Computed values

[PBEsol+U] trigonal CrIrTlO₆ (space group P312, trigonal) (remark: doubtful): theoretical Eg = 0.00 eV
[hybrid DFT (HSE06)] cubic InYb (space group Pm3̄m, cubic): theoretical Eg = 0.00 eV
[DFT (r2SCAN)] orthorhombic Mo₁₃Nb₃ (space group Amm2, orthorhombic), at 10 GPa: density of states within about 0.4 eV of the Fermi energy = 0.514 states/eV per atom
[DFT (r2SCAN)] rhombohedral Co₃Sr (space group R3̄m, rhombohedral): total magnetic moment per atom = 1.14 μB/atom